Simulation summary

crystal & space group & case & functional & remark & result \\
\hline
single Pt adatom on clean NiSi(010) (Pnma setting with b as the shortest axis) & - & - & r2SCAN+rVV10 & this method missed its lab check on metal adatoms; the thin slab distorts; the surface is metastable, as it has a lower form & adsorption energy referenced to the isolated gas-phase atom (negative if bound) -7.113 eV \\
Al(CH$_{3}$)$_{3}$Cl* → Al(CH$_{3}$)$_{2}$Cl* + CH$_{3}$* on Al-terminated Al$_{3}$Ti(110) & - & - & harmonic transition-state theory on rev-vdW-DF2 & this method missed its lab check on barriers & base-10 logarithm of the forward reaction rate constant in s⁻¹ at 200 °C 8.6; base-10 logarithm of the forward reaction rate constant in s⁻¹ at 300 °C 9.1; base-10 logarithm of the forward reaction rate constant in s⁻¹ at 400 °C 9.5 \\
clean Si-Co-Si trilayer-terminated CoSi$_{2}$(111) & - & Si atom (in C4H12NSi; bonded to 2 H and N, and to Co of the surface) of reacted SiH3(NEt2) (split into C4H12NSi (on Co and Si) and H (on Co and Si)), coverage 0.91 per nm² & r2SCAN ΔSCF on r2SCAN+rVV10 geometries & its lab check passed, but had no case like this; other products may be lower & Si 2p3/2 BE (vs. E$_{F}$, one-point calibration to experiment) 100.14 eV; Si 2p3/2 core-level shift with respect to the substrate line 0.75 eV; Si 2p3/2 CLS in the initial-state approximation, relative to the substrate peak 0.02 eV; final-state term of ΔE$_{B}$(Si 2p3/2) relative to the substrate peak 0.73 eV \\
α-quartz silicon dioxide & - & complex of a Hf atom occupying a Si lattice site and an O monovacancy, net spin 0 μB at charge +2 and 1 μB at charge +1, in a metastable form at charge +1 & HISS & it has rearranged away from the named sites; one charge is never the lowest (negative U); an unsure charge correction; one vibration describes it poorly; such values missed their lab check & Huang–Rhys factor S for relaxation in charge state +2 from the geometry of charge state +1 60; effective mode energy in charge state +2, one-dimensional +2/+1 configuration coordinate 19 meV; Huang–Rhys factor S for relaxation in charge state +1 from the geometry of charge state +2 110; effective mode energy in charge state +1, one-dimensional +2/+1 configuration coordinate 19 meV; emission bandwidth at 0 K for hole capture by a center of charge +1 0.48 eV \\
monoclinic (P21/c) HfO2 with Zr on 25% of the cation sites, with the dopants filling adjacent cation planes in turn, normal to the polar phase's a axis & - & stress-free, Hf24Zr8O64 cell & r2SCAN+rVV10 & - & average Born effective charge of Zr 5.25 e; average Born effective charge of Hf 5.16 e; average Born effective charge of O -2.59 e \\
HF/MgO(100) (17.0 molecules nm⁻² adsorbed on the clean surface) & - & removal of one surface atom as MgF2(g), 1.41 nm² cell & RPBE//r2SCAN+rVV10 & not checked against measurements; a rebuilt layer, which a real surface needn't reach; an upper bound & energy of removal at the most favourable site found, using surface ligands where any are needed 2.75 eV \\
parallel-plate capacitor of wurtzite-type Al$_{0.75}$Sc$_{0.25}$N(0001) with both Cr(111) plates grounded & - & 8 cation planes thick, ordered alloy with zigzag chains of the rarer cation, bcc Cr strained to fit the film, abrupt single-domain model, at the interface that the polarization points toward & r2SCAN+rVV10 & not checked against measurements; the electrode is strained by up to 7.1%; an electrode reconstructed & number of contacts per unit area between film Sc and electrode Cr atoms 16.7 per nm²; d$_{min}$(Sc_film–Cr_electrode) 2.73 angstrom; average Sc(film)–Cr(electrode) contact distance 3.22 angstrom \\
InGaZnO4 & P2/m & interstitial H next to interstitial O, Ga and Zn ordered in rows, charge +1, C1 symmetry, local vibrational mode: the highest of 4, mainly a stretch of O-H & HSE06 at r2SCAN's lattice & rough, as the stretch pulls hard on its neighbours & harm. freq. 3391 1/cm \\
cubic tungsten & #229 & in biaxial tension in (100), equal strains in the plane, free along its normal & r²SCAN & - & W–W bond length (most elongated bond, biaxial strain ε = 0%) 3.167 angstrom; W–W bond length (most elongated bond, biaxial strain ε = 0.8%) 3.192 angstrom; W–W bond length (most elongated bond, biaxial strain ε = 2%) 3.230 angstrom; W–W bond length (most elongated bond, biaxial strain ε = 4%) 3.294 angstrom; W–W bond length (most elongated bond, biaxial strain ε = 6%) 3.357 angstrom; W–W bond length (most elongated bond, biaxial strain ε = 8%) 3.420 angstrom \\
amorphous SiO2 with one OH group to six Si (modelled as Si36O75H6) & - & reaction Si-OH + H2 → Si-H + H2O of one molecule with one Si-OH bond, at one 1.62 Å bond picked for a low transition state, with the attacked Si bonded to 4 O, and the leaving O to 1 H and 1 Si at an angle of 118° to the bond & PBE0-D3(BJ) on r2SCAN+rVV10 geometries & the glass is a bond-switching model & calculated gamma-point energy gap of the simulation cell before exposure to the molecule 8.32 eV; calculated band gap E$_{g}$ of the simulation cell (Γ point, pre-reactive complex) 8.26 eV; calculated E$_{LUMO}$ − E$_{HOMO}$ at Γ for the TS cell 7.00 eV; calculated Γ-point band gap of the product supercell 8.40 eV \\
hydrogen-terminated silicon (110) with one Si-H bond per top-layer atom & - & etch step (*Si)(*SiH)2SiCl + HCl(g) → (*Si)(*SiH)SiCl2 + *SiH2 (HCl breaking the Si-Si chain bond), 1.25 nm² cell & HSE06-D3(BJ)//r2SCAN+rVV10 & not checked against measurements & reactant adsorption energy (negative if bound) -0.22 eV; energy change on forming the product from the separated reactants 0.83 eV \\
one Y atom on defect-free freestanding single-layer GaS & - & where it lands & r2SCAN+rVV10 & this method missed its lab check & distance from the sheet's mid-plane 3.91 angstrom \\